First-principles data

O8PbRh4 (R-3m, #166)
functional: r2SCAN
shear modulus: 44 GPa
Young's modulus: 114 GPa

Cs2Ir3Sb3 (P6_3/mcm, #193)
functional: r²SCAN+rVV10
shear modulus: 24 GPa
Young's modulus: 63 GPa

AgSbO3 (Pn-3)
functional: r2SCAN
shear modulus: 37 GPa
Young's modulus: 98 GPa

Ge2S5Sn (P4_12_12, #92)
functional: r²SCAN+rVV10
shear modulus: 17 GPa
Young's modulus: 44 GPa

TaNb2CdP2S2 (P-6m2)
functional: r2SCAN
shear modulus: 37 GPa
Young's modulus: 99 GPa

Au2Ba2Pd (Cmcm, #63)
functional: r2SCAN
shear modulus: 16 GPa
Young's modulus: 43 GPa

Cl6N2PbTa2 (C2/m, #12)
functional: r²SCAN+rVV10
shear modulus: 21 GPa
Young's modulus: 51 GPa

magnesium hafnate (MgHfO3) (Pna2_1, #33)
functional: r2SCAN
shear modulus: 99 GPa
Young's modulus: 243 GPa

AsBiLiNaSr4Te2 (Pmmn, #59)
functional: r²SCAN+rVV10
shear modulus: 23 GPa
Young's modulus: 56 GPa

Sc5Si3 (P6_3/mcm, #193)
functional: r2SCAN
shear modulus: 77 GPa
Young's modulus: 180 GPa

Ag3Al5S9 (Cc, #9)
functional: r²SCAN+rVV10
shear modulus: 21 GPa
Young's modulus: 55 GPa

As2Cd2Se2Sr3 (Pnnm, #58)
functional: r²SCAN+rVV10
shear modulus: 28 GPa
Young's modulus: 70 GPa

silver sulfide (Ag2S) (P2_12_12_1, #19)
functional: r2SCAN
shear modulus: 11 GPa
Young's modulus: 31 GPa

GeS4Sc5 (I4/m, #87)
functional: r2SCAN
shear modulus: 63 GPa
Young's modulus: 156 GPa

Cd2Cu2GeS10Zn5 (C2, #5)
functional: r²SCAN+rVV10
shear modulus: 30 GPa
Young's modulus: 80 GPa

ordered Hg0.25Zn0.75Se0.75S0.25 (Cm, #8)
functional: r²SCAN+rVV10
shear modulus: 25 GPa
Young's modulus: 67 GPa